compound; symmetry; system; method; remark; result; measured
MgCdZnO3; Cm; +1.5% biaxial strain in the (001) plane, other dimensions held; HSE06@PBE; -; calculated energy gap 2.26 eV; -
AlCu; Pmmn; +2.4% biaxial strain in the (010) plane; PBE; -; calculated energy gap 0.00 eV; unstrained AlCu (C2/m): band gap = 0 eV (metallic, no gap)
CaZrSi2; Amm2; -1% biaxial strain in the (001) plane; PET-OMat-S (machine-learned potential); -; "strain energy per atom 2.571 meV/atom; direction-averaged in-plane stress σip (positive for tension) -2.082 GPa"; -
CoAl2; P-3m1; -; MEAM (force field); doubtful: it relaxed to a cell whose proportions differ from the given one's by over 8%; "VRH shear modulus G 58.73 GPa; Hill Young's modulus EH 152.0 GPa; stiffness matrix element C11 227.7 GPa; stiffness matrix element C12 115.3 GPa; stiffness matrix element C13 87.81 GPa; stiffness matrix element C33 130.2 GPa"; -
kesterite-type copper zinc tin sulfide; -; -2.4% biaxial strain in the (001) plane; r2SCAN; -; "a 5.283 Å; c-axis lattice parameter 11.14 Å; crystal density 4.693 g cm⁻³; average nearest-neighbour interatomic distance 2.308 Å; smallest first-neighbour distance of sulfur 2.284 Å; first-shell S bond distance (max.) 2.427 Å"; "unstrained Cu2ZnSnS4 (I-4): a = 5.434, c = 10.838 Å (single crystal, off-stoichiometric, Cu/(Zn+Sn)=0.99, Zn/Sn=0.90); unstrained Cu2ZnSnS4 (kesterite, I-4): density = 4.56 g/cm³"
zinc-blende ZnS; -; -; HSE06@PBE; -; calculated energy gap 3.13 eV; band gap = 3.6 eV (β, 0 K)
cubic perovskite cesium cadmium fluoride; -; -1% biaxial strain in the (001) plane; r2SCAN; without LO-TO splitting; highest optical phonon frequency at Γ 414 cm^-1; -
alpha-GeTe; R3m; +3% biaxial strain in the (0001) plane; GW (G₀W₀@PBE); -; calculated lowest direct band-gap energy E_dir 0.585 eV; -
FeNiO2; P2/m; -; LDA; doubtful; N(E) within ~0.4 eV of EF 0.880 states/eV per atom; -
SnPbZr2O6; Pmm2; -0.75% uniaxial strain along [010]; PBE; -; average volume per atom 14.9 Å³ per atom; -
Hf4C3N; Pm-3m; -; PW91; -; average volume per atom 12.4 Å³ per atom; -
AlCu3; Pmm2; on the lattice of NiCu3; vdW-DF; doubtful; average vF 8.275 10⁵ m/s; -
TaZn2; Fd-3m; on the lattice of HfZn2; PBEsol; -; N(E) within ~0.2 eV of EF 0.456 states/eV per atom; -
Sc3Al2InN6; P31m; -; PBEsol; -; average volume per atom 12.9 Å³ per atom; -
wurtzite lithium chloride; -; -; HSE06@PBE; -; calculated energy gap 7.29 eV; LiCl (rock-salt, Fm-3m): band gap = 9.5 eV (approximate)
TaNb2PO10; P4mm; on the lattice of TaNb2VO10; PBEsol; -; direction-averaged hole mass mh (harmonic mean) 1.583 mₑ; -
Hf4ZrN5; I4/mmm; +1% biaxial strain in the (001) plane; LDA; -; "N(E) within ~0.2 eV of EF 0.306 states/eV per atom; strain energy per atom 4.523 meV/atom; direction-averaged in-plane stress σip (positive for tension) 6.795 GPa"; -
Al2B2N3As; P3m1; -; LDA; -; N(E) within ~0.2 eV of EF 0.080 states/eV per atom; -
cadmium sulphide; P6_3mc; -0.5% biaxial strain in the (10-10) plane; GLLB-SC; -; direction-averaged hole mass mh (harmonic mean) 0.413 mₑ; unstrained CdS (wurtzite, P63mc): hole mass = 0.8 m_e
Fe9Ga2Si; I4/mmm; -; PET-OMat-S (machine-learned potential); -; bulk modulus 128 GPa; -
CGe2Si5; R3m; -; GFN1-xTB (tight binding); -; average volume per atom 19.7 Å³ per atom; -
HgCdCl4; -; two-dimensional structure; r2SCAN; -; electron affinity 4.59 eV; -
Sn2HfZrO6; P4/mmm; -; RPBE; -; calculated energy gap 1.85 eV; -
Sn7Ge; P-43m; -; PBEsol; -; DOS at the Fermi level 0.077 states/eV per atom; -
Mg5ZnO6; Cm; -; r2SCAN; -; electron band mass 0.35 mₑ; -
CdZnS2; Cm; +1% uniaxial strain along [001], other dimensions held; HSE06@PBE; -; calculated energy gap 2.49 eV; -
t-hafnia; -; -1% biaxial strain in the (001) plane; GW (G₀W₀@PBE); -; calculated energy gap 6.08 eV; unstrained HfO2 (monoclinic, P21/c): band gap = 5.7 eV
CoAg3Cu2Sn6; P-3m1; -; PBEsol; -; "crystal density 8.493 g cm⁻³; average nearest-neighbour interatomic distance 2.639 Å; a 4.150 Å; c-axis lattice parameter 16.01 Å; mean bond length between the Ag site and its 8 nearest neighbours 2.811 Å"; -
Cd5HgTe6; P3m1; -; PET-OMat-S (machine-learned potential); without LO-TO splitting; highest optical phonon frequency at Γ 147 cm^-1; -
magnesium germanium nitride; P3m1; -; LDA; -; formation energy per atom -0.81 eV per atom; -
Ta2MoCN2; Amm2; -; PET-OMat-S (machine-learned potential); -; formation energy per atom -0.74 eV per atom; -
AgCu2In; F-43m; -; RPBE; doubtful: it includes the strain energy of another functional's geometry; formation energy per atom 0.12 eV per atom; -